DFT results

ZrWO4 (P21/c, #14) by r2SCAN → volume 11.5 Å3/atom
Nb4BeSi (P4/mcc, #124) by the RPA on the bulk modulus (on r²SCAN's orbitals) → B0 (RPA) 187 GPa
TaMnCo2 (Fm-3m), (331) surface by r2SCAN → work function Φ 4.46 eV
AlGeSe (R-3m, #166) by HSE06 → calculated band gap 1.38 eV
BeSeO4 (I-4, #82) by diffusion Monte Carlo on cohesion (with LDA's fixed nodes, against r²SCAN) → DMC correction to the cohesive energy -0.07 eV per atom
Li2Mg3BiSbTe (P3m1, #156) by r²SCAN+rVV10 → ρ_calc 4.18 g/cc, energy above the lowest-energy combination of other phases 20 meV atom⁻¹, E_coh 2.76 eV per atom
Mo4Si (I4/mmm) by r2SCAN → volume 15.4 Å3/atom
In2Sn2O5 (P-4m2, #115) by r²SCAN+rVV10 → formation energy per atom -1.55 eV per atom
Co2Zn3Sb4 (P21/c, #14) by r²SCAN+rVV10 → total magnetic moment per atom 0.00 μB/atom
ZnV3O6 (P1, #1) by r²SCAN+U → volume 10.2 Å3/atom
Ti2AuGa (Pmm2, #25) by r2SCAN → ρ_calc 9.15 g/cc, energy above the lowest-energy combination of other phases 11 meV atom⁻¹, E_coh 4.40 eV per atom, Fermi-level density of states 0.56 per eV per atom
In4Os3TcO14 (R-3m), double counting: following, bands: r2scan, kelvin: 600 by r²SCAN+DMFT at 600 K, paramagnetic → DMFT gap in the paramagnetic phase 0.0 eV, local magnetic moment at long times in dynamical mean-field theory 2.58 μB, instantaneous local moment (DFT+DMFT) 2.84 μB
AlS (P63/mmc) by r2SCAN → volume 22.7 Å3/atom
FeBeSi (P4/nmm, #129) by r2SCAN → G 63 GPa, Young's modulus E 164 GPa
Rb2HgO2 (I4/mmm, #139) by the RPA on formation and cohesion (on r²SCAN's orbitals) → RPA-calculated E_form -1.19 eV per atom
LiGa3GeBiSb (R3m, #160) by r²SCAN+D4 → bulk modulus K 53 GPa
GaAlTeSe2 (Cc, #9) by rev-vdW-DF2 → volume 27.0 Å3/atom
HfMo2Mn (C2, #5) by r2SCAN → volume 17.0 Å3/atom
Th2Fe3Pd15 (P4/mmm, #123) by r2SCAN → calculated band gap 0.00 eV
SrCaFeNbO6 (C2/c, #15), (010) slab by r2SCAN → surface energy σ 1.26 J/m^2
Na9Ni7Al12O36 (Amm2, #38) by r2SCAN → bulk modulus K 97 GPa
BeB2O4 (Pc, #7), (011) slab by r2SCAN (remark: may be polar) → surface energy σ 1.64 J/m^2
MgTe2I6 (Fddd, #70) by r²SCAN+rVV10 → volume 43.4 Å3/atom
Zn3PtO5 (C2/m, #12) by r2SCAN → total magnetic moment per atom 0.00 μB/atom